Simulation summary

Formula, Space group, Method, Calculated minimum vertical gap between the valence and conduction bands [eV]
NaYSnTe3, C2/m, DFT-HSE06, 1.03
In2BaP2, "P6_3/mmc, No. 194", DFT-HSE06, 0.79